Computed values

Ni6InSb [#187], neutral point defect V_Ni (site 2 of 2), cell size N_atoms = 24 / r2SCAN / density of states within about 0.4 eV of the Fermi level 0.886 states/eV per atom
MgIr8, (110) film, about 12 Å thick ({100} on the underlying cubic axes), with Ru for the outermost Ir / r2SCAN / density of states within about 0.2 eV of the Fermi level 1.243 states/eV per atom
Au6In [P4/mmm], Cd substituting for In, 1 in 4 / MS0 (remark: doubtful: it includes the strain energy of another functional's geometry) / substitution energy 0.03 eV
Ti2Mo3 [R-3m], (11-20) surface, 8.8 Å film / BEEF-vdW / density of states within about 0.2 eV of the Fermi level 1.008 states/eV per atom
Zr6Ni2LiCu3Al6 [#174] / PBEsol / energy of formation -0.47 eV/atom
D022 VPt3, point defect Li_Pt (site 2 of 2), 1-in-24 replacement / HSE06 / substitution energy -0.05 eV
OsAl, (110) film, about 11 Å thick, with Fe for the outermost Os / PBEsol+SOC / density of states within about 0.2 eV of the Fermi level 0.849 states/eV per atom / largest spin moment on one atom 2.294 μB / largest orbital moment on one atom, in size 0.109 μB
In3Te2, slab model of the (11-20) surface, roughly 9 Å in thickness, outermost In sites occupied by Al / LDA / work function 4.40 eV
SrPdSb [#109], point defect Na_Sr, 1-in-10 replacement / r2SCAN+D3(BJ) / density of states within about 0.4 eV of the Fermi level 0.435 states/eV per atom
RhCoCu2Al6 [#156] / r2SCAN / density of states within about 0.2 eV of the Fermi level 0.299 states/eV per atom
Nb6WPt [#139], neutral point defect V_Nb (14-fold site), cell size N_atoms = 32 / r2SCAN+SOC / density of states within about 0.4 eV of the Fermi level 0.850 states/eV per atom
GaAl2N3 [Cc], (010) surface, 9.4 Å film / HSE06 / ionization energy 6.45 eV
SnZrS3 [#62], (010)-oriented surface, 7.4 Å thick film / LDA / electron affinity 4.63 eV
ScTiPd6 [P4/mmm], Au substituting for Pd (next to 8 Pd and 4 Ti), 1 in 24 / r2SCAN (remark: doubtful) / substitution energy -0.07 eV
molybdenum diarsenide [#12], point defect Ca_Mo, 16.7% Ca doping / HSE06 / density of states within about 0.4 eV of the Fermi level 0.202 states/eV per atom
KLiPdCl6 [#149], neutral point defect Ar_i, 27-atom supercell, referenced to the pure elements / mBEEF (remark: doubtful: it includes the strain energy of another functional's geometry) / defect formation energy 0.50 eV
cobalt phosphosulphide [#14] / PBEsol / elastic Debye temperature 689.5 K
Y2Pd3CuGa4 [#115], neutral point defect V_Ga (site 1 of 3), 30-atom supercell, referenced to the pure elements / PET-MAD-S 1.6 (machine-learned potential) (remark: doubtful: it relaxed to a cell whose proportions differ from the given one's by over 8%) / defect formation energy 1.13 eV
Zr2Ir [I4/mcm], neutral Ir vacancy, 24-atom cell / PBEsol / density of states within about 0.4 eV of the Fermi level 1.221 states/eV per atom
Ba2Ag [P31m], Pd substituting for Ag (site 1 of 2), 1 in 9 / r2SCAN / substitution energy -0.81 eV
Au4InBiSb2 [I4/mmm], Ag substituting for Bi, 1 in 4 / r2SCAN (remark: doubtful) / substitution energy 0.44 eV
ordered LaIn0.5Ga0.5 [#123], point defect Sn_Ga, 1-in-8 replacement / r2SCAN+SOC (remark: doubtful: it includes the strain energy of another functional's geometry) / substitution energy -0.25 eV
YNi2SiP [#107] / MS-B86bl (remark: doubtful: it includes the strain energy of another functional's geometry) / energy of formation -0.96 eV/atom
Ag4CuIn [#156], (11-20)-oriented surface, 7.3 Å thick film / r2SCAN / density of states within about 0.2 eV of the Fermi level 0.336 states/eV per atom
Sr2Sn2Bi [#65] / PBEsol / energy of formation -0.65 eV/atom
FeCo5 [Cmmm], (010) surface, 15.8 Å film / SevenNet-0 (machine-learned potential) / surface energy 2.10 J/m2
LuAu3 [#59], (100)-oriented surface, 7.4 Å thick film / r2SCAN+rVV10 / calculated band gap 0.00 eV
La2Zn3Al6 [#189], (10-10)-oriented surface, 20.1 Å thick film / r2SCAN / work function 3.70 eV
PtSnTa2Se8 [#156], neutral point defect V_Se (site 7 of 8), 36-atom supercell, referenced to the pure elements / r2SCAN+D3(BJ) / defect formation energy 2.80 eV
triclinic bismuth orthoniobate, point defect Be_Bi (6-fold site), 1-in-4 replacement / LDA (remark: doubtful: the moment doesn't fit the electron count, so bands are partly filled on this k-mesh) / net spin moment of the cell 0.753 μB / largest spin moment on one atom 0.106 μB
PdNiAuIn [#47], neutral point defect V_Au, 32-atom supercell, referenced to the pure elements / HSE06 (remark: doubtful: it includes the strain energy of another functional's geometry) / defect formation energy 1.42 eV
VPd2NiGe2 [#11] / PBEsol / volume 13.8 Å³/atom